Calculated properties

α-quartz SiO2(10-10) with 7.6 vicinal silanols per nm², etch step (*O)3Si(OH) + HF(g) + HF(g) → (*O)3SiF + HF(g) + H2O(g) (HF replacing OH, with a second HF as the proton's relay), 1.31 nm² cell / HSE06-D3(BJ)//r2SCAN+rVV10 with a ωB97M-V cluster correction (remark: not checked against measurements) / energy of co-adsorption of both molecules prior to reaction (exothermic negative) -1.05 eV / energy of the separated products relative to the separated reactants 0.04 eV / energy of reaction from infinitely separated reactants to surface-bound products prior to desorption -0.93 eV / combined desorption energy of the two volatile products 0.98 eV
Si(100)-(2×1), with one H on each dimer atom, etch step (*O)(*Si)(*SiH)SiF + HF(g) + H2O(g) → (*O)(*Si)SiF2 + *SiH2 + H2O(g) (HF breaking the Si-Si dimer bond, with H2O as the proton's relay; O inserted in one of its back bonds), 1.18 nm² cell / RPBE//r2SCAN+rVV10 (remark: not checked against measurements) / E_ads of both molecules together before reaction (negative if bound) -0.28 eV / net reaction energy including product desorption, relative to the separated reactants -1.31 eV / energy change from the separated reactants to the products as adsorbed, desorption not included -1.24 eV / desorption energy (E_des) of the gas-phase product -0.07 eV